{"formula": "Ca₂Pd₂SnGe₃", "sg": "Cm", "xc": "DFT-PBEsol", "computed band gap [eV]": 0.00}
{"formula": "InGaSe₃", "sg": "P2₁/m", "case": "two-dimensional structure, 3-layer stack", "xc": "rVV10", "remark": "doubtful", "ionization potential [eV]": 5.61}
{"formula": "AuBiAs", "sg": "P2₁3", "case": "(001) slab, slab thickness = 9.8 Å", "xc": "BEEF-vdW", "density of states within about 0.2 eV of the Fermi level [states/eV per atom]": 0.327}
{"formula": "Y₃Pt₁₂Ga", "sg": "P4/mmm", "xc": "r2SCAN+D3(BJ)-ATM", "density of states within about 0.4 eV of the Fermi level [states/eV per atom]": 0.600}
{"formula": "ordered ScTe₀.₅Se₀.₅", "sg": "P6̄m2", "case": "(112̄0) slab, slab thickness = 9.7 Å", "xc": "DFT-HSE06", "remark": "doubtful: it includes the strain energy of another functional's geometry", "surface energy [J/m²]": 0.77}
{"formula": "VNbO₄", "sg": "Pbcn", "case": "(010) slab, slab thickness = 11.5 Å", "xc": "WC", "net magnetic moment [μB per atom]": 0.33}
{"formula": "Ta₁₁Nb", "sg": "Cmmm", "case": "(010) slab, slab thickness = 13.9 Å", "xc": "rev-vdW-DF2", "remark": "doubtful: it includes the strain energy of another functional's geometry", "surface energy [J/m²]": 2.70}
{"formula": "Hf2SnS5Te", "sg": "P3m1", "xc": "rVV10", "density of states within about 0.4 eV of the Fermi level [states/eV per atom]": 0.156}
{"formula": "Cu2ZnSiS4", "sg": "Pmn21", "case": "Au substituting for Cu, 25% Au", "xc": "DFT-r2SCAN", "lattice constant a [Å]": 7.378, "lattice constant b [Å]": 6.524, "lattice constant c [Å]": 6.177, "mean distance from the doped site to its 4 nearest neighbours [Å]": 2.574, "change in volume per atom [%]": 3.697}
{"formula": "VNi", "sg": "P4/nmm", "case": "v_Ni⁰ center, Ni-rich limit, 32-atom supercell", "xc": "DFT-HSE06", "remark": "doubtful: it includes the strain energy of another functional's geometry", "formation energy [eV]": 1.93}
{"formula": "Pt₂AgZn₂", "case": "slab model of the (100) surface, thickness: approx. 7 Å, indexing: ordered cell, substitution: Ni for outermost Pt", "xc": "DFT-HSE06", "density of states within about 0.2 eV of the Fermi level [states/eV per atom]": 0.301}
{"formula": "ScAu5", "sg": "P-62m", "case": "Cd substituting for Au (next to 10 Au and 2 Sc), 1 in 30", "xc": "DFT-r2SCAN", "lattice constant a [Å]": 5.031, "lattice constant c [Å]": 4.907, "mean distance from the doped site to its 12 nearest neighbours [Å]": 2.952, "change in volume per atom [%]": 0.404}
{"formula": "Pt₄Pd₃", "sg": "Immm", "case": "(010) slab, slab thickness = 3.9 Å", "xc": "DFT-PBEsol", "density of states within about 0.2 eV of the Fermi level [states/eV per atom]": 1.846}
{"formula": "ZrICl", "sg": "C2/m", "xc": "mBEEF", "remark": "doubtful: it includes the strain energy of another functional's geometry", "formation energy [eV per atom]": -1.44}
{"formula": "SnSi6", "sg": "C2/m", "case": "neutral Sn-on-Si antisite (site 5 of 6), 42-atom cell, Sn-rich", "xc": "DFT-HSE06", "remark": "doubtful: it includes the strain energy of another functional's geometry", "formation energy [eV]": 0.48}
{"formula": "Na₂TlPS₄", "sg": "I4̄2m", "case": "(100) slab, slab thickness = 14.1 Å", "xc": "DFT-HSE06", "computed smallest direct gap [eV]": 3.334}